Calculated properties

ZrTe (space group P-6m2); r2SCAN+D4; width of the hyperbolic range of photon energy 0.00 eV; chroma C* 2; lightness L* 71; redness a* -1; yellowness b* 2; plasmonic quality −ε1/ε2 at 633 nm 0.00
LiMgCd (space group I4mm); DFT (r2SCAN); width of the hyperbolic range of photon energy 0.00 eV; chroma C* 6; lightness L* 88; redness a* -1; yellowness b* -6; least plasma energy over polarisations 5.98 eV
YGeTe4 (space group P4/nmm); r2SCAN+D4; width of the hyperbolic range of photon energy 0.70 eV; chroma C* 10; lightness L* 80; redness a* 2; yellowness b* 10; least plasma energy over polarisations 0.30 eV
CaPt2Si (space group I4/mcm); DFT (r2SCAN); width of the hyperbolic range of photon energy 0.00 eV; chroma C* 4; lightness L* 78; redness a* 2; yellowness b* -3; least plasma energy over polarisations 3.40 eV
ZrPtSb (space group F-43m); DFT (r2SCAN); width of the hyperbolic range of photon energy 0.00 eV; chroma C* 13; lightness L* 68; redness a* -4; yellowness b* -13; least plasma energy over polarisations 3.58 eV
D88 Mo5Si3; DFT (r2SCAN); width of the hyperbolic range of photon energy 0.00 eV; chroma C* 1; lightness L* 77; redness a* 1; yellowness b* 1; least plasma energy over polarisations 2.85 eV
NaLiIn2 (space group P4/mmm); r2SCAN+rVV10; width of the hyperbolic range of photon energy 0.25 eV; chroma C* 12; lightness L* 88; redness a* 11; yellowness b* 2; least plasma energy over polarisations 6.36 eV
LiCaCd (space group Cmcm); DFT (r2SCAN); width of the hyperbolic range of photon energy 0.00 eV; chroma C* 5; lightness L* 90; redness a* -2; yellowness b* 4; least plasma energy over polarisations 3.43 eV
SrAlSn (space group P3m1); DFT (r2SCAN); width of the hyperbolic range of photon energy 0.00 eV; chroma C* 10; lightness L* 73; redness a* -5; yellowness b* 8; least plasma energy over polarisations 3.15 eV
LuPdPb (space group P-62m); DFT (r2SCAN); width of the hyperbolic range of photon energy 0.00 eV; chroma C* 11; lightness L* 79; redness a* 4; yellowness b* 10; least plasma energy over polarisations 1.90 eV
Li2CaSi3 (space group P2/c); DFT (r2SCAN); width of the hyperbolic range of photon energy 0.00 eV; chroma C* 4; lightness L* 74; redness a* 1; yellowness b* -4; least plasma energy over polarisations 1.85 eV
corundum-type Ti2O3; r2SCAN+rVV10; width of the hyperbolic range of photon energy 0.49 eV; chroma C* 21; lightness L* 82; redness a* -12; yellowness b* 17; share of sunlight that a flat surface absorbs 47 %
Zr4Si3Sb5 (space group P-4m2); r2SCAN+rVV10; width of the hyperbolic range of photon energy 0.00 eV; chroma C* 3; lightness L* 78; redness a* -3; yellowness b* 0.00; least plasma energy over polarisations 1.79 eV
beta-LiPb; r2SCAN+rVV10; width of the hyperbolic range of photon energy 0.00 eV; chroma C* 1; lightness L* 99; redness a* 0.00; yellowness b* 1; least plasma energy over polarisations 9.67 eV
Lu5PtTe4 (space group R-3m); r2SCAN+rVV10; width of the hyperbolic range of photon energy 0.00 eV; chroma C* 17; lightness L* 64; redness a* 5; yellowness b* 16; least plasma energy over polarisations 2.19 eV
MgCuAu2 (space group Fm-3m); DFT (r2SCAN); width of the hyperbolic range of photon energy 0.00 eV; chroma C* 7; lightness L* 87; redness a* 7; yellowness b* 2; least plasma energy over polarisations 8.72 eV
GeNbS4 (space group Amm2); DFT (r2SCAN); width of the hyperbolic range of photon energy 0.00 eV; chroma C* 7; lightness L* 56; redness a* -1; yellowness b* -6; share of sunlight that a flat surface absorbs 76 %
SrCu4As2 (space group R-3m); DFT (r2SCAN); width of the hyperbolic range of photon energy 0.00 eV; chroma C* 5; lightness L* 75; redness a* -2; yellowness b* 4; least plasma energy over polarisations 2.64 eV
BaPt (space group Cmcm); r2SCAN+rVV10; width of the hyperbolic range of photon energy 0.00 eV; chroma C* 1; lightness L* 72; redness a* -1; yellowness b* 0.00; share of sunlight that a flat surface absorbs 55 %
CaPtSn (space group F-43m); DFT (r2SCAN); width of the hyperbolic range of photon energy 0.00 eV; chroma C* 22; lightness L* 64; redness a* 22; yellowness b* -3; least plasma energy over polarisations 5.18 eV
TaSb2 (space group C2/m); DFT (r2SCAN); width of the hyperbolic range of photon energy 0.00 eV; chroma C* 2; lightness L* 75; redness a* 1; yellowness b* -1; share of sunlight that a flat surface absorbs 52 %
Lu2C2Te (space group C2/m); r2SCAN+rVV10; width of the hyperbolic range of photon energy 1.00 eV; chroma C* 12; lightness L* 61; redness a* 5; yellowness b* 11; least plasma energy over polarisations 2.26 eV
Sn3Bi2Sb6 (space group R-3m); r2SCAN+rVV10; width of the hyperbolic range of photon energy 0.00 eV; chroma C* 1; lightness L* 93; redness a* -1; yellowness b* 0.00; least plasma energy over polarisations 2.57 eV
Y3NiC4 (space group Immm); DFT (r2SCAN); width of the hyperbolic range of photon energy 0.00 eV; chroma C* 6; lightness L* 69; redness a* 1; yellowness b* 6; least plasma energy over polarisations 1.89 eV